DD-RSH-CAM run on InSbSSe₂ (P3m1) finished: calculated bandgap energy = 0.77 eV
r2SCAN run on Hf₃Ru₂Pt (P4/mmm) finished: electronic density of states near the Fermi level (within about 0.2 eV) = 0.537 states/eV per atom
r²SCAN+SOC run on Li₂In₂S₃Se (C2) finished: formation energy from the elements = -1.13 eV atom⁻¹
MACE-MPA-0 (machine-learned potential) run on Mg₂Zr₃Cu (P4/mmm) finished: V/N = 21.0 Å³ per atom
PET-OMat-S (machine-learned potential) run on InBiO₄ (C2/c) finished: Voigt–Reuss–Hill shear modulus = 45.49 GPa, polycrystalline Young's modulus (Hill) = 120.6 GPa, Poisson's ratio νH in the Hill approximation = 0.325, speed of sound (longitudinal, polycrystalline) = 4.651 km/s, polycrystalline transverse sound velocity = 2.367 km/s, ΘD (elastic) = 334.0 K
HSE06@PBE run on GaAl₂P₃ (P3m1), uniaxially strained by +1% along [0001] finished: calculated bandgap energy = 2.23 eV
rVV10 run on SnPbSeTe (Pmn2₁) (remark: without LO-TO splitting) finished: highest optical phonon frequency at Γ = 159 cm-1
r2SCAN run on CsAlS₂ (C2/c) (remark: doubtful: two programs disagree under PBEsol) finished: average nearest-neighbor distance = 2.614 Å, mean Al-site bond distance (CN = 4) = 2.256 Å
PBEsol+DMFT run on Hf₃MoSe₅Te₃ (P3m1) finished: largest screened d-shell local moment in the paramagnetic phase = 0.564 Bohr magnetons, instantaneous d-shell moment (maximum over sites) = 1.992 Bohr magnetons, mass enhancement m*/m = 1.216
BEEF-vdW run on MgBi2O6 (P42/mnm) (remark: doubtful: the k-points may have missed a band edge, or a crossing of bands) finished: calculated bandgap energy = 0.16 eV [experiment: optical gap = 1.61 eV (diffuse reflectance)]
HSE12s run on YTiIr2 (P4/mmm) finished: V/N = 17.0 Å³ per atom
optB86b-vdW run on CdZnSSe (P3m1) finished: V/N = 24.2 Å³ per atom